Within ωB97M-V//ωB97X-D3(BJ), the reactant complex of the gas-phase ligand exchange MoHCp(CO)3 + AlH3 → MoH2(CO)3 + AlH2Cp (singlet spin state) (remark: not checked against measurements) is found to have an enthalpy relative to the separated reactants at 298 K of -47.9 kJ/mol.
the TiI4···(CH3)3CNH2 reactant complex on the gas-phase protonolysis pathway to Ti((CH3)3CNH)I3 + HI (singlet spin state) was studied in ωB97M-V//ωB97X-D3(BJ) (remark: not checked against measurements), where its enthalpy relative to the separated reactants at 298 K equals -56.6 kJ/mol.
an intermediate in the gas-phase ligand metathesis NbCl$_5$ + AlH(CH$_3$)$_2$ → NbHCl$_4$ + Al(CH$_3$)$_2$Cl (on the singlet surface, new bonds made with the old ones still present) was studied in PW6B95-D3(BJ)//ωB97X-D3(BJ) (remark: not checked against measurements), where its enthalpy relative to the separated reactants at 298 K equals -142.4 kJ/mol.
Within PBE0-D3(BJ)//ωB97X-D3(BJ), the entrance-channel complex of the gas-phase CH$_3$CH$_2$OH + SiCl(OSiH$_3$)$_3$ → HCl + Si(OSiH$_3$)$_3$(OCH$_2$CH$_3$) reaction (singlet; second reactant: a molecular model of a chloride; surface modeled: silica) (remark: not checked against measurements) is found to have an enthalpy relative to the separated reactants at 298 K of -26.3 kJ/mol.
the reactant complex of the gas-phase ligand exchange Cu(dmap)2 + SiH2Cl2 → Cu(dmap)Cl + SiH2ClOCH(CH2N(CH3)2)(CH3) (doublet; dmap: 1-dimethylamino-2-propoxide) was studied in PW6B95-D3(BJ)//ωB97X-D3(BJ) (remark: not checked against measurements), where its enthalpy relative to the separated reactants at 298 K equals -69.0 kJ/mol.
Within PW6B95-D3(BJ)//ωB97X-D3(BJ), the product complex of the gas-phase ligand exchange AlF3 + AlH3 → AlHF2 + AlH2F (singlet) (remark: not checked against measurements) is found to have an enthalpy relative to the separated reactants at 298 K of -211.0 kJ/mol.
Within r2SCAN-D4//ωB97X-D3(BJ), the encounter complex in the gas-phase protolytic reaction of TiBr$_4$ with CH$_3$OH yielding Ti(CH$_3$O)Br$_3$ and HBr (singlet spin state) (remark: not checked against measurements) is found to have an enthalpy relative to the separated reactants at 298 K of -43.0 kJ/mol.
Within r2SCAN-D4//ωB97X-D3(BJ), the reactant complex of the gas-phase abstraction Cu(iPr-amd) + H → Cu(CH3CH(CH3)NC(CH3)NC(CH3)CH3) + H2 (doublet; iPr-amd: N,N'-diisopropylacetamidinate) (remark: not checked against measurements) is found to have an enthalpy relative to the separated reactants at 298 K of -227.0 kJ/mol.
an intermediate of the gas-phase abstraction NiCl2 + SiH3 → NiCl + SiH3Cl (doublet, with both the old and the new bonds) was studied in PBE0-D3(BJ)//ωB97X-D3(BJ) (remark: not checked against measurements), where its enthalpy relative to the separated reactants at 298 K equals -184.3 kJ/mol.
Within PW6B95-D3(BJ)//ωB97X-D3(BJ), the entrance-channel complex of the gas-phase MoCl$_5$ + Si(NH$_2$)$_4$ → Mo(NH$_2$)Cl$_4$ + SiCl(NH$_2$)$_3$ reaction (doublet; second reactant: a molecular model of an amino group; surface modeled: silicon nitride) (remark: not checked against measurements) is found to have an enthalpy relative to the separated reactants at 298 K of -114.6 kJ/mol.
the reactant complex of the gas-phase oxidative addition Mo(CH2CHCH2)Cp(CO) + CH3CH2I → Mo(CH2CHCH2)(C2H5)CpI(CO) (singlet spin state) was studied in ωB97M-V//ωB97X-D3(BJ) (remark: not checked against measurements), where its enthalpy relative to the separated reactants at 298 K equals -94.0 kJ/mol.
Within PW6B95-D3(BJ)//ωB97X-D3(BJ), an intermediate of the gas-phase ligand exchange Rh(C2H4)2Cp + AlCl3 → Rh(C2H4)2Cl + AlCpCl2 (on the singlet surface, new bonds made with the old ones still present) (remark: not checked against measurements) is found to have an enthalpy relative to the separated reactants at 298 K of -27.1 kJ/mol.
Within ωB97M-V//ωB97X-D3(BJ), the entrance-channel complex of the gas-phase SnCl$_2$ + SiH$_3$ → SnCl + SiH$_3$Cl abstraction (doublet state) (remark: not checked against measurements) is found to have an enthalpy relative to the separated reactants at 298 K of -87.5 kJ/mol.
Within PBE0-D3(BJ)//ωB97X-D3(BJ), an intermediate of the gas-phase ligand exchange MoF6 + Al(CH3)2Cl → MoClF5 + Al(CH3)2F (singlet, with both the old and the new bonds) (remark: not checked against measurements) is found to have an enthalpy relative to the separated reactants at 298 K of -31.2 kJ/mol.
Within ωB97M-V//ωB97X-D3(BJ), the reactant complex of the gas-phase ligand exchange SiH2Cl2 + AlI3 → SiH2ClI + AlClI2 (singlet) (remark: not checked against measurements) is found to have an enthalpy relative to the separated reactants at 298 K of -35.9 kJ/mol.
Within PW6B95-D3(BJ)//ωB97X-D3(BJ), an intermediate in the gas-phase ligand metathesis MoOCl$_4$ + Al(C$_2$H$_5$)$_3$ → MoO(C$_2$H$_5$)Cl$_3$ + Al(C$_2$H$_5$)$_2$Cl (S = 0, old bonds retained and new bonds formed, not on the reaction path) (remark: not checked against measurements) is found to have an enthalpy relative to the separated reactants at 298 K of -58.8 kJ/mol.
Within PW6B95-D3(BJ)//ωB97X-D3(BJ), the product-side complex on the gas-phase ligand-exchange pathway from ZrCl$_4$ + Al(C$_2$H$_5$)$_3$ to Zr(C$_2$H$_5$)Cl$_3$ + Al(C$_2$H$_5$)$_2$Cl (singlet spin state) (remark: not checked against measurements) is found to have an enthalpy relative to the separated reactants at 298 K of -93.2 kJ/mol.
Within PW6B95-D3(BJ)//ωB97X-D3(BJ), the reactant complex of the gas-phase protolysis MoH2Cp2 + CH3OH → MoH2(CH3O)Cp + CpH (singlet spin state) (remark: not checked against measurements) is found to have an enthalpy relative to the separated reactants at 298 K of -27.1 kJ/mol.
the reactant complex of the gas-phase oxidative addition CuI + SiH2Cl2 → CuH(SiHCl2)I (singlet) was studied in ωB97M-V//ωB97X-D3(BJ) (remark: not checked against measurements), where its enthalpy relative to the separated reactants at 298 K equals -71.8 kJ/mol.
Within ωB97M-V//ωB97X-D3(BJ), the entrance-channel complex of the gas-phase C$_6$H$_5$NH$_2$ + Si(OCH$_3$)(OSiH$_3$)$_3$ → Si(OH)(OSiH$_3$)$_3$ + C$_6$H$_5$NHCH$_3$ reaction (singlet; second reactant: a molecular model of a methoxy group; surface modeled: silica) (remark: not checked against measurements) is found to have an enthalpy relative to the separated reactants at 298 K of -31.4 kJ/mol.
Within r2SCAN-D4//ωB97X-D3(BJ), the reactant complex of the gas-phase protolysis RuCl4 + CH3OH → Ru(CH3O)Cl3 + HCl (singlet) (remark: not checked against measurements; a ground state's spin is unsure) is found to have an enthalpy relative to the separated reactants at 298 K of -62.9 kJ/mol.
the product-side complex on the gas-phase ligand-exchange pathway from MoO$_2$I$_2$ + AlH(CH$_3$)$_2$ to MoH(O)$_2$I + Al(CH$_3$)$_2$I (singlet spin state) was studied in PW6B95-D3(BJ)//ωB97X-D3(BJ) (remark: not checked against measurements), where its enthalpy relative to the separated reactants at 298 K equals -166.4 kJ/mol.
the product-side complex on the gas-phase ligand-exchange pathway from WOCl$_4$ + Al(C$_2$H$_5$)$_3$ to WO(C$_2$H$_5$)Cl$_3$ + Al(C$_2$H$_5$)$_2$Cl (singlet spin state) was studied in PW6B95-D3(BJ)//ωB97X-D3(BJ) (remark: not checked against measurements), where its enthalpy relative to the separated reactants at 298 K equals -167.9 kJ/mol.
the reactant complex of the gas-phase reaction Hf(MeCp)2(CH3)2 + HOSiH2OSiH2OH → Hf(OSiH2OSiH2OH)(MeCp)(CH3)2 + MeCpH (singlet; second reactant: a molecular model of a pair of neighbouring silanols; surface modeled: silica; MeCpH: 1-methylcyclopentadiene) was studied in ωB97M-V//ωB97X-D3(BJ) (remark: not checked against measurements), where its enthalpy relative to the separated reactants at 298 K equals -33.9 kJ/mol.